- product complex of the gas-phase reaction Hf(N(CH3)2)4 + C6H5OH → Hf(OC6H5)(N(CH3)2)3 + HN(CH3)2, singlet; second reactant: a molecular model of a phenolic hydroxyl; surface modeled: an oxidised carbon mask, or a resist: PBE0-D3(BJ)//ωB97X-D3(BJ) (remark: not checked against measurements) ΔH(298 K) relative to separated reactants -147.1 kJ mol⁻¹
- reactant complex (RC) for Al(CH₃)₂Cl + (CH₃)₂NNH₂ → Al(CH₃N(CH₃)NH)(CH₃)Cl + CH₄ (protolysis, gas phase), spin singlet: ωB97M-V//ωB97X-D3(BJ) (remark: not checked against measurements) ΔH(298 K) relative to separated reactants -133.3 kJ mol⁻¹
- reactant complex of the gas-phase oxidative addition Rh(EtCp) + HBr → RhH(EtCp)Br, triplet multiplicity: r²SCAN-D4//ωB97X-D3(BJ) (remark: not checked against measurements) ΔH(298 K) relative to separated reactants -77.4 kJ mol⁻¹
- intermediate of the gas-phase ligand exchange Mo(CH2CHCH2)Cp(CO)2 + BCl3 → MoCpCl(CO)2 + BCl2CH2CHCH2, singlet state, old and new bonds both present: ωB97M-V//ωB97X-D3(BJ) (remark: not checked against measurements) ΔH(298 K) relative to separated reactants -39.4 kJ mol⁻¹
- reactant complex of the gas-phase protolysis Mo((CH3)3CN)2Cl2 + N2H4 → Mo((CH3)3CN)2(NH2NH)Cl + HCl, spin singlet: PW6B95-D3(BJ)//ωB97X-D3(BJ) (remark: not checked against measurements) ΔH(298 K) relative to separated reactants -73.4 kJ mol⁻¹
- intermediate of the gas-phase ligand exchange MgCp2 + Al(CH3)3 → Mg(CH3)Cp + Al(CH3)2Cp, singlet state, old and new bonds both present: ωB97M-V//ωB97X-D3(BJ) (remark: not checked against measurements) ΔH(298 K) relative to separated reactants -35.8 kJ mol⁻¹
- the reactant complex of the gas-phase silylation NiCl2 + SiH2Cl2 → Ni(SiHCl2)Cl + HCl, triplet: PBE0-D3(BJ)//ωB97X-D3(BJ) (remark: not checked against measurements) ΔH(298 K) relative to separated reactants -42.0 kJ mol⁻¹
- reactant complex of the gas-phase reaction HfCp2Cl2 + Si(OSiH3)3 → HfCp2Cl + SiCl(OSiH3)3, doublet; second reactant: a molecular model of an E′ centre, which is a threefold Si with an unpaired electron; surface modeled: silica: ωB97M-V//ωB97X-D3(BJ) (remark: not checked against measurements; strong spin-orbit coupling is left out) ΔH(298 K) relative to separated reactants -34.0 kJ mol⁻¹
- product complex of the gas-phase silylation Pt(acac)2 + SiH2Cl2 → Pt(SiHCl2)(acac) + Hacac, singlet; Hacac: acetylacetone (enol), acac: acetylacetonate: PW6B95-D3(BJ)//ωB97X-D3(BJ) (remark: not checked against measurements) ΔH(298 K) relative to separated reactants -48.0 kJ mol⁻¹
- gas-phase SiH₃N(CH₃)₂···BBr₃ adduct formed prior to ligand exchange to SiH₂BrN(CH₃)₂ and BHBr₂, spin singlet: r²SCAN-D4//ωB97X-D3(BJ) (remark: not checked against measurements) ΔH(298 K) relative to separated reactants -99.7 kJ mol⁻¹
- reactant complex of the gas-phase abstraction Pt(acac)2 + O → Pt(CH3C(O)CHC(CH2)O)(acac) + OH, triplet; acac: acetylacetonate: r²SCAN-D4//ωB97X-D3(BJ) (remark: not checked against measurements) ΔH(298 K) relative to separated reactants -44.0 kJ mol⁻¹
- reactant complex of the gas-phase ligand exchange MoO2(acac)2 + Zn(C2H5)2 → MoO2(C2H5)(acac) + Zn(C2H5)(acac), singlet; acac: acetylacetonate: ωB97M-V//ωB97X-D3(BJ) (remark: not checked against measurements) ΔH(298 K) relative to separated reactants -56.7 kJ mol⁻¹
- gas-phase pre-insertion complex of SiH₂I₂ and SiHCl leading to SiH₂ISiHClI, spin singlet: PBE0-D3(BJ)//ωB97X-D3(BJ) (remark: not checked against measurements) ΔH(298 K) relative to separated reactants -46.6 kJ mol⁻¹
- the reactant complex of the gas-phase ligand exchange AlH(CH3)2 + Si(CH3)3(N(CH3)2) → AlH(N(CH3)2)(CH3) + Si(CH3)4, singlet: PW6B95-D3(BJ)//ωB97X-D3(BJ) (remark: not checked against measurements) ΔH(298 K) relative to separated reactants -109.7 kJ mol⁻¹
- gas-phase pre-insertion complex of RhCl₃ and SiHCl leading to Rh(SiHCl₂)Cl₂, spin singlet: ωB97M-V//ωB97X-D3(BJ) (remark: not checked against measurements; a ground state's spin is unsure) ΔH(298 K) relative to separated reactants -113.4 kJ mol⁻¹
- product complex of the gas-phase protolysis Sn(N(CH₃)₂)4 + CH₃OH → Sn(N(CH₃)₂)3(CH₃O) + HN(CH₃)₂, spin singlet: PW6B95-D3(BJ)//ωB97X-D3(BJ) (remark: not checked against measurements) ΔH(298 K) relative to separated reactants -66.5 kJ mol⁻¹